Crystal & Case & Theory & Remark & Infrared intensity (per cell, field normal to the surface) [km/mol] \\
\hline
β-Si₃N₄(0001) covered with NH₂ (6.0 nm⁻²) and NH (6.0 nm⁻²) & band of the bend of NH bonded to two Si (one mode per cell) at the reacting site after the step N-MoF5* + NH3 → N-MoF4(NH2)* + HF (earlier: MoF6 binds at N-H and loses F as HF; one surface proton had also moved), 1.5 nm² surface cell & rev-vdW-DF2 & not checked against measurements; the product may have lower forms & 2.9 \\
hydroxylated (101) face of α-cristobalite SiO₂ with 4.9 OH nm⁻² present as single silanols & band of the antisymmetric Si-O stretch of O bonded to Mg and two Si (one mode per cell) at the reacting site after the step Mg-O-H* + HfCl4 → Mg-O-HfCl3* + HCl (earlier: MgCp2 binds at O-H and loses Cp as CpH, then H2O replaces the grafted group's Cp with OH, releasing CpH), 1.6 nm² surface cell & rev-vdW-DF2 & not checked against measurements; the product may have lower forms & 31 \\
bare (111)-oriented Al & band of the antisymmetric N-C stretch of CH3 bonded to N (mixed with the rock of CH3 bonded to N; the higher in wavenumber of 2 such; one mode per cell) at the reacting site after the step SiMe3* → SiMe2* + Me* (earlier: SiMe3(NMe2) dissociates at its bond to NMe2), 1.1 nm² surface cell & rev-vdW-DF2 & not checked against measurements; the product may have lower forms & 0.0 \\
Si(100)-(2×1) with 0.5 ML NH₂ and 0.5 ML H (one of each on every dimer, NH₂ all on one side of the row) & band of the scissor of NH2 bonded to Hf and Si (one mode per cell) at the reacting site after the step N-H* + HfCl4 → N-HfCl3* + HCl, 1.2 nm² surface cell & DFT-PBEsol & not checked against measurements; the product may have lower forms & 1.6 \\
bare (0001)-oriented Ru & band of the Al-C stretch of CH3 bonded to Al (one mode per cell) at the reacting site after the step AlMe2(OiPr) → AlMe(OiPr)* + Me*, 1.0 nm² surface cell & rev-vdW-DF2 & not checked against measurements; the product may have lower forms & 15 \\
hydroxylated α-Al₂O₃(0001) slab bearing 15.3 bridging OH per square nanometer of surface & band of the antisymmetric C-H stretch of CH3 bonded to O (4 modes per cell) at the reacting site after the step O-H* + SiPh(OMe)3 → O-SiPh(OMe)2* + MeOH, 1.4 nm² surface cell & DFT-PBEsol & not checked against measurements; the product may have lower forms & 9.3 \\
aminated monoclinic HfO₂(001) with 3.8 bridging NH₂ and 3.8 bridging OH per square nanometre & band of the bend of OH bonded to two Hf and Mo (the higher in wavenumber of 2 such; one mode per cell) at the reacting site after the step N-H* + MoO2Cl2 → N-MoO2Cl* + HCl, 1.1 nm² surface cell & rev-vdW-DF2 & not checked against measurements; the product may have lower forms & 0.5 \\
bare (111)-oriented Ir & band of the antisymmetric Ru-C stretch of CH bonded to two C and Ru (mixed with the skeletal bend at CH bonded to two C and Ru; the higher in wavenumber of 2 such; 3 modes per cell) at the reacting site after the step Ru(EtCp)2 → C14H17Ru* + H* (Ru(EtCp)2 dissociates at a C-H bond of an ethyl's CH3), 1.0 nm² surface cell & DFT-PBEsol & not checked against measurements; the product may have lower forms & 9.8 \\
bare (100) facet of TiN & band of the Mo-Cl stretch of Cl bonded to Mo and Ti (mixed with the motion of the slab's own bonds; 2 modes per cell) at the reacting site after the step MoO2Cl2 → MoO2Cl* + Cl*, 1.2 nm² surface cell & rev-vdW-DF2 & not checked against measurements; the product may have lower forms; less sure, as it couples to atoms that were held & 18 \\
clean p(2×2)-reconstructed Ge(100) surface with asymmetric dimers & band of the Mo-O stretch of O bonded to Mo (one mode per cell) at the reacting site after the step MoO2Cl2 → MoO2Cl* + Cl*, 1.3 nm² surface cell & DFT-PBEsol & not checked against measurements; the product may have lower forms & 0.7 \\
amorphous InGaZnO₄ surface with 6.9 OH groups per nm² & band of the O-H stretch of OH bonded to Ga (one mode per cell) at the reacting site after the step O-SiH2(NHtBu)* + H2O → O-SiH2(OH)* + tBuNH2 (earlier: SiH2(NHtBu)2 binds at O-H and loses NHtBu as tBuNH2), 1.2 nm² surface cell & DFT-PBEsol & not checked against measurements; one small patch, and a learned potential made the glass; the product may have lower forms & 3.0 \\
bare (110)-oriented Mo & band of the symmetric Ru-C stretch of CH2 bonded to C and Ru (one mode per cell) at the reacting site after the step Ru(dmbd)(CO)3 → Ru(dmbd)(CO)2* + CO* (dmbd = 2,3-dimethylbutadiene), 1.1 nm² surface cell & rev-vdW-DF2 & not checked against measurements; the product may have lower forms & 1.6 \\
NH₂/H-terminated GaN(101̄0) (one NH₂ on each surface Ga, one H on each surface N) & band of the rock of CH3 bonded to Si (mixed with the antisymmetric Si-C stretch of CH3 bonded to Si; the 2nd highest in wavenumber of 3 such; 2 modes per cell) at the reacting site after the step N-H* + SiMe3(NMe2) → N-SiMe3* + HNMe2, 1.0 nm² surface cell & DFT-PBEsol & not checked against measurements; another conformer than in r2SCAN+rVV10; the product may have lower forms & 3.4 \\